Calculated properties

Within PBEsol on HSE06 geometries, Ti substituting for Ge in alpha-quartz GeO$_2$ (space group P3$_1$21) (charge +1, spin 1/2, about C1 symmetry, nucleus: Ti with 4 O at 1.76 to 1.99 Å, part of the defect, 1.99 Å from the atom with the most spin) (remark: not checked against measurements; a lower, rearranged state exists) is found to have a quadrupole coupling eQVzz/h of ⁴⁷Ti of 59.6 MHz.
Within r2SCAN on HSE06 geometries, the C-Ti pair (C$_{\mathrm{Si}}$–Ti$_{\mathrm{Si}}$) in 4H-SiC (4H polytype, charge -1, spin 1/2, on the quasi-cubic site of Si and the quasi-cubic site of Si, about C1 symmetry, nucleus: Ti with 4 C at 2.05 to 2.10 Å, part of the defect and with the most spin) (remark: not checked against measurements) is found to have a quadrupole coupling eQVzz/h of ⁴⁷Ti of 29.0 MHz.
Within DD-PBE0 on HSE06 geometries, Tc substituting for Ti in tetragonal SrTiO$_3$ (space group I4/mcm) (charge +1, spin 1, about C1 symmetry, nucleus: Ti with 6 O at 1.89 to 2.01 Å, 3.91 Å from the atom with the most spin) (remark: not checked against measurements; some of the distortion may be the host's own) is found to have a quadrupole coupling eQVzz/h of ⁴⁷Ti of -4.24 MHz.
Within HSE06, the Sn-Ti pair (Sn$_{\mathrm{Hf}}$–Ti$_{\mathrm{Hf}}$) in monoclinic HfO$_2$ (charge -1, spin 1/2, about C1 symmetry, nucleus: Ti with 7 O at 2.02 to 2.28 Å, part of the defect and with the most spin) (remark: not checked against measurements) is found to have a quadrupole coupling eQVzz/h of ⁴⁷Ti of -66.4 MHz and a field-gradient asymmetry η of 0.53.